First-principles data

An O atom (bonded to 3 In and 1 Ga; 3.02 Å from the defect) at an O vacancy holding two H (charge +2; as one H on metal and a hydroxyl; the missing O was bonded to 2 In, 1 Ga and 1 Zn; nearest metals Ga at 1.9 Å, Zn at 2.4 Å, In at 2.7 Å, In at 3.0 Å and In at 3.7 Å) in amorphous In-Ga-Zn oxide (In:Ga:Zn = 3:2:1) was studied in HSE06 on r²SCAN geometries (remark: such values missed their lab check; a learned potential made the glass; the sign means little, as η is near 1), where its C_Q(¹⁷O) equals -2.78 MHz.

An O atom (bonded to 3 In and 1 Zn at 1.97 to 2.37 Å) in amorphous In-Ga-Zn oxide (In:Ga:Zn = 2:1:1) (defect-free, quenched sample 3) was studied in r2SCAN (remark: such values missed their lab check; a learned potential made the glass), where its C_Q(¹⁷O) equals 2.43 MHz and its ηQ equals 0.75.

An O atom (bonded to 2 Ga and 1 Zn; 3.73 Å from the defect) at an O vacancy holding one H (charge -1; as H on metal; the missing O was bonded to 1 Ga and 3 Zn; nearest metals Ga at 1.6 Å, Zn at 1.6 Å, Ga at 2.0 Å, Ga at 3.2 Å and Ga at 3.3 Å) in amorphous InGaZnO_x (In/Ga/Zn molar ratio 1/3/2) was studied in HSE06 on r²SCAN geometries (remark: such values missed their lab check; a learned potential made the glass; it may ionize in a larger cell; metals trap two of the electrons, and in HSE06 such forms are almost never as stable as charge +1), where its C_Q(¹⁷O) equals 5.29 MHz.

An O atom (bonded to 1 In, 1 Ga and 1 Zn; 3.52 Å from the defect) at an O vacancy (charge +2; the missing O was bonded to 1 In, 1 Ga and 1 Zn; nearest metals In at 2.2 Å, Zn at 2.7 Å, Ga at 2.8 Å, Zn at 3.0 Å and Zn at 3.2 Å) in low-density amorphous structure of InGaZnO₄ at 5.24 grams per cubic centimetre was studied in HSE06 on r²SCAN geometries (remark: such values missed their lab check; a learned potential made the glass), where its C_Q(¹⁷O) equals -4.73 MHz.

An O atom (bonded to 2 In and 1 Ga; 2.62 Å from the defect) at an O vacancy holding one H (charge -1; as H on metal; the missing O was bonded to 1 In, 2 Ga and 1 Zn; nearest metals Ga at 1.8 Å, In at 2.0 Å, In at 2.2 Å, Zn at 2.5 Å and In at 3.2 Å) in amorphous InGaZnO_x (In/Ga/Zn molar ratio 1/2/1) was studied in HSE06 on r²SCAN geometries (remark: such values missed their lab check; a learned potential made the glass; the structure isn't a minimum in HSE06; metals trap two of the electrons, and in HSE06 such forms are almost never as stable as charge +1), where its C_Q(¹⁷O) equals 4.89 MHz.

An O atom (bonded to 1 In and 2 Ga; 2.77 Å from the defect) at interstitial H (charge -1; as H on metal; nearest metals Ga at 1.6 Å, In at 2.2 Å, Ga at 3.0 Å, Zn at 3.0 Å and Ga at 3.3 Å) in amorphous InGaZnO_x (In/Ga/Zn molar ratio 2/3/1) was studied in LAK on r²SCAN geometries (remark: such values missed their lab check; a learned potential made the glass; usually not the lowest form at this charge; includes a lasting rearrangement of the glass), where its C_Q(¹⁷O) equals 4.41 MHz.

An O atom (bonded to 2 Ga and 1 Zn at 1.83 to 2.02 Å) in non-crystalline Ga-Zn oxide of metal composition Ga:Zn = 1:1 (melt-quench model no. 2, without defects) was studied in r²SCAN with semicore states (remark: such values missed their lab check; a learned potential made the glass), where its C_Q(¹⁷O) equals 4.53 MHz.

Within r²SCAN with semicore states, an O atom (bonded to 1 In, 1 Ga and 2 Zn at 1.92 to 2.12 Å) in amorphous In-Ga-Zn oxide (In:Ga:Zn = 1:1:2) (defect-free, quenched sample 2) (remark: such values missed their lab check; a learned potential made the glass) is found to have a C_Q(¹⁷O) of -2.01 MHz.

An O atom (bonded to 1 In, 1 Ga and 1 Zn at 1.82 to 2.24 Å) in amorphous InGaZnO_x (In/Ga/Zn molar ratio 2/2/1) (melt-quench model no. 1, without defects) was studied in r²SCAN with semicore states (remark: such values missed their lab check; a learned potential made the glass), where its C_Q(¹⁷O) equals 6.46 MHz.

An O atom (bonded to 2 In and 1 Zn; 3.96 Å from the defect) at interstitial H (charge -1; as H on metal; nearest metals In at 2.0 Å, In at 2.0 Å, Zn at 2.4 Å, Zn at 2.8 Å and In at 3.6 Å) in amorphous InGaZnO_x (In/Ga/Zn molar ratio 5/1/3) was studied in HSE06 on r²SCAN geometries (remark: such values missed their lab check; a learned potential made the glass; usually not the lowest form at this charge), where its C_Q(¹⁷O) equals 4.78 MHz.

Within r2SCAN, an O atom (bonded to 4 In; 3.99 Å from the defect) at interstitial H (charge -1; as a hydroxyl; nearest metals In at 2.5 Å, Ga at 2.5 Å, In at 2.6 Å, In at 2.6 Å and In at 2.9 Å) in non-crystalline In-Ga oxide of metal composition In:Ga = 2:1 (remark: such values missed their lab check; a learned potential made the glass; it may ionize in a larger cell; metals trap two of the electrons, and in HSE06 such forms are almost never as stable as charge +1; includes a lasting rearrangement of the glass) is found to have a C_Q(¹⁷O) of 1.47 MHz and a ηQ of 0.71.

Within HSE06 on r²SCAN geometries, an O atom (bonded to 2 In and 2 Ga; 2.73 Å from the defect) at an O vacancy holding two H (charge 0; as two H on metals; the missing O was bonded to 1 In and 2 Ga; nearest metals Ga at 1.8 Å, In at 2.1 Å, Ga at 2.9 Å, Ga at 3.0 Å and Ga at 3.3 Å) in amorphous In-Ga oxide (In:Ga = 1:1) (remark: such values missed their lab check; a learned potential made the glass; includes a lasting rearrangement of the glass) is found to have a C_Q(¹⁷O) of -2.72 MHz.

Within HSE06 on r²SCAN geometries, an O atom (bonded to 2 In and 2 Zn; 3.58 Å from the defect) at an O vacancy holding two H (charge +2; as one H on metal and a hydroxyl; the missing O was bonded to 2 In and 2 Zn; nearest metals In at 2.0 Å, Zn at 2.1 Å, In at 2.7 Å, Zn at 3.3 Å and Zn at 3.4 Å) in non-crystalline In-Zn oxide of metal composition In:Zn = 2:1 (remark: such values missed their lab check; a learned potential made the glass) is found to have a C_Q(¹⁷O) of 2.78 MHz.

An O atom (bonded to 2 In and 1 Ga; 2.59 Å from the defect) at interstitial H (charge -1; as a hydroxyl; nearest metals Zn at 2.6 Å, In at 2.7 Å, In at 2.7 Å, In at 2.8 Å and Zn at 3.0 Å) in amorphous In-Ga-Zn oxide (In:Ga:Zn = 2:1:2) was studied in LAK on r²SCAN geometries (remark: such values missed their lab check; a learned potential made the glass; metals trap two of the electrons, and in HSE06 such forms are almost never as stable as charge +1; includes a lasting rearrangement of the glass), where its C_Q(¹⁷O) equals 4.83 MHz.

An O atom (bonded to 2 In and 1 Zn at 1.91 to 2.09 Å) in amorphous In-Ga-Zn oxide (In:Ga:Zn = 5:1:6) (defect-free, quenched sample 4) was studied in r²SCAN with semicore states (remark: such values missed their lab check; a learned potential made the glass), where its C_Q(¹⁷O) equals 5.17 MHz.

Within LAK on r²SCAN geometries, an O atom (bonded to 1 In and 3 Zn at 2.02 to 2.17 Å) (the higher in coupling of 2 such) in amorphous In-Zn oxide (In:Zn = 1:3) (defect-free, quenched sample 4) (remark: such values missed their lab check; a learned potential made the glass) is found to have a C_Q(¹⁷O) of 3.20 MHz.

An O atom (bonded to 1 In, 1 Ga and 1 Zn; 3.67 Å from the defect) at interstitial H (charge -1; as a hydroxyl; nearest metals Zn at 2.6 Å, In at 2.6 Å, In at 2.7 Å, Ga at 2.8 Å and Ga at 3.1 Å) in amorphous InGaZnO_x (In/Ga/Zn molar ratio 4/2/3) was studied in LAK on r²SCAN geometries (remark: such values missed their lab check; a learned potential made the glass; it may ionize in a larger cell; metals trap two of the electrons, and in HSE06 such forms are almost never as stable as charge +1), where its C_Q(¹⁷O) equals 5.13 MHz.

Within r2SCAN, an O atom (bonded to 2 In and 1 Ga at 1.88 to 2.24 Å) in non-crystalline In-Ga oxide of metal composition In:Ga = 3:1 (melt-quench model no. 3, without defects) (remark: such values missed their lab check; a learned potential made the glass) is found to have a C_Q(¹⁷O) of 3.30 MHz and a ηQ of 0.67.

Within r²SCAN with semicore states, an O atom (bonded to 3 In and 1 Zn at 2.04 to 2.41 Å) in amorphous InGaZnO_x (In/Ga/Zn molar ratio 3/1/2) (melt-quench model no. 4, without defects) (remark: such values missed their lab check; a learned potential made the glass) is found to have a C_Q(¹⁷O) of 3.22 MHz.

Within r2SCAN, an O atom (bonded to 2 Ga and 1 Zn at 1.85 to 1.95 Å) in amorphous InGaZnO_x (In/Ga/Zn molar ratio 3/1/1) (melt-quench model no. 4, without defects) (remark: such values missed their lab check; a learned potential made the glass) is found to have a C_Q(¹⁷O) of 4.18 MHz and a ηQ of 0.41.

An O atom (bonded to 1 In and 3 Zn; 3.15 Å from the defect) at interstitial H (charge +1; as a hydroxyl; nearest metals Zn at 2.5 Å, Zn at 2.5 Å, Zn at 2.6 Å, Zn at 2.7 Å and Zn at 2.8 Å) in non-crystalline In-Zn oxide of metal composition In:Zn = 1:5 was studied in HSE06 on r²SCAN geometries (remark: such values missed their lab check; a learned potential made the glass; includes a lasting rearrangement of the glass), where its C_Q(¹⁷O) equals 2.65 MHz.

Within LAK on r²SCAN geometries, an O atom (bonded to 1 Ga and 3 Zn at 1.91 to 2.03 Å) in non-crystalline Ga-Zn oxide of metal composition Ga:Zn = 1:5 (melt-quench model no. 1, without defects) (remark: such values missed their lab check; a learned potential made the glass) is found to have a C_Q(¹⁷O) of -1.73 MHz.

An O atom (bonded to 3 Ga at 1.88 to 1.90 Å) (the 2nd highest in coupling of 3 such) in Ga₂O₃ (amorphous) (melt-quench model no. 1, without defects) was studied in r2SCAN (remark: such values missed their lab check; a learned potential made the glass), where its C_Q(¹⁷O) equals 5.97 MHz and its ηQ equals 0.70.

Within HSE06 on r²SCAN geometries, an O atom (bonded to 2 Ga and 1 Zn; 3.10 Å from the defect) at an O vacancy (charge +2; the missing O was bonded to 1 Ga and 2 Zn; nearest metals Ga at 2.3 Å, Zn at 2.9 Å, Ga at 2.9 Å, Zn at 2.9 Å and Ga at 3.3 Å) in non-crystalline Ga-Zn oxide of metal composition Ga:Zn = 5:1 (remark: such values missed their lab check; a learned potential made the glass) is found to have a C_Q(¹⁷O) of 6.87 MHz.